Calculated properties

When the (0001) I1 intrinsic stacking fault in ZnO (P63mc, #186) (under 3% tensile strain along the plane's normal, counting the work against that constant stress) is calculated with LDA on r²SCAN geometries, the step in an electron's potential energy across the fault (going towards the cation face) is -0.051 eV.
We ran LAK + Boltzmann transport with a constant relaxation time on filled beta-Mn-type Mo3Ni2N (r2SCAN structure) (remark: the same calculation in r2SCAN missed its lab check on Hall coefficients for a constant mean free path; may not be converged) and found that its ordinary weak-field Hall coefficient at 295 K (negative if electron-like) is 2.37 ×10⁻¹⁰ m³/C.
We ran B2GP-PLYP-D3(BJ)//ωB97X-D3(BJ) on the gas-phase dissociation SnMe2F → SnMeF + CH3 (remark: not checked against measurements) and found that its bond dissociation energy at 0 K is 1.23 eV.
We ran optB88-vdW//rev-vdW-DF2 on MoOCl4* → MoOCl3* + Cl* on Mo(110) already carrying 3.6 × 10¹⁴ C2H5/cm² (1.12 nm² cell) (remark: the same calculation in rev-vdW-DF2 missed its lab check on clean surfaces' barriers; the layer rearranges into a higher form than its reference, and a lower one may exist; an adsorbed state may be short-lived; it may split as it lands) and found that its activation barrier from the adsorbed reactant is 0.06 eV.
When H2O* on Ru(0001) at an EtCp precoverage of 1.9 nm⁻² (1.59 nm² cell) is calculated with r²SCAN+rVV10//rev-vdW-DF2 (remark: the same calculation in rev-vdW-DF2 missed its lab check on clean surfaces; the clean surface's cell may differ in width), the change in adsorption energy from the clean surface (positive if weaker) is 0.15 eV.
We ran HSE on Fe at an interstitial site complexed with a substitutional Ge atom in diamond cubic Si (charge +1, spin 3/2, about Cs symmetry, nucleus: Ge with 4 Si at 2.39 to 2.43 Å and 1 Fe at 2.83 Å, part of the defect, 2.83 Å from the atom with the most spin) and found that its net spin on the atom (in its Voronoi cell) is -0.018 electrons, its net s spin on the atom (in its PAW sphere) is 0.001 electrons, its net p spin on the atom (in its PAW sphere) is -0.013 electrons and its net d spin on the atom (in its PAW sphere) is 0.003 electrons.
We ran transition-state theory on RPBE on a single Mo adatom at a close-packed step of fcc Co(100) (remark: the same calculation in r2SCAN+rVV10 missed its lab check on barriers; the adatom is metastable, as it's lower once it enters or rearranges the surface) and found that its rate per path of hopping along the step's foot (25 °C) is 7.5e+07 s⁻¹, its rate per path of hopping along the step's foot (100 °C) is 6.2e+08 s⁻¹, its rate per path of hopping along the step's foot (250 °C) is 6.9e+09 s⁻¹ and its rate per path of hopping along the step's foot (400 °C) is 2.6e+10 s⁻¹.
We ran rev-vdW-DF2 on the band of the umbrella of CH3 bonded to Si (one mode per cell) at the reacting site after the step N-H* + SiMe2(NMe2)2 → N-SiMe(NMe2)2* + CH4 on β-Si3N4(0001) surface terminated with 6.0 NH2 and 6.0 NH per nm² (1.5 nm² cell) (remark: such values missed their lab check in r2SCAN+rVV10; the product may have lower forms) and found that its harmonic wavenumber is 1237 cm-1.
When B at an interstitial site in TiSi (Pnma, #62) is calculated with r²SCAN (remark: not checked against measurements), the formation energy relative to that of B's most stable site (extreme Ti-rich limit, where a native defect costs no energy) is 2.99 eV, the formation energy relative to that of B's most stable site (extreme Si-rich limit, where a native defect costs no energy) is 0.41 eV and the formation energy relative to that of B's most stable site (chemical potentials midway between their two extremes) is 1.24 eV.
We ran r²SCAN with HSE06 band edges on C substituting for Zr in ordered Hf0.5Zr0.5O2 (P21, #4) (an ordered alloy, in the growth that favours it most, with chemical potentials relative to the elements of -1.89 eV for C and -9.04 eV for Zr) (remark: an unsure finite-size correction; not checked against measurements) and found that its formation energy with Fermi level at valence band top (charge -4) is 20.24 eV.
We ran PBE0-D3(BJ)//ωB97X-D3(BJ) on the gas-phase ion-pair formation e⁻ + HfH3(SH) → HfH3⁺ + SH⁻ + e⁻ (remark: not checked against measurements) and found that its thermochemical threshold energy at 0 K is 9.44 eV.
We ran scalar-relativistic PBE0 on the isolated neutral Si–Br diatomic system (lowest electronic state found, relative to the separate atoms) (remark: not checked against measurements) and found that its interaction energy (1.8 Å apart) is -1.519 eV and its interaction energy (2 Å apart) is -3.419 eV.